Simulation summary

- CaAu₂Si₂ (I4/mmm, No. 139): PBEsol, Reuss's bound at 300 K PBEsol Reuss bulk modulus KR at 300 K 98 GPa
- KMg₄As₃ (R3̄m, No. 166): DFT (PBE) magnetic moment 0.00 μ_B/atom
- Li₁₀Ti₂Si₃O₁₅ (Cmc2₁, No. 36): HSE06 hybrid DFT theoretical Eg 5.46 eV
- AgMo₆S₈ Chevrel phase: r2SCAN meta-GGA current spin polarization P (majority minus minority) 0.0 %, lowest Drude plasma frequency in any crystal direction 1.62 eV, intraband plasma frequency maximised over crystal directions 1.94 eV, resistivity–mean free path product 35.3 10⁻¹⁶ Ω m², best-axis ρλ product 29.7 10⁻¹⁶ Ω m², (ρλ)_max (worst axis) 38.8 10⁻¹⁶ Ω m²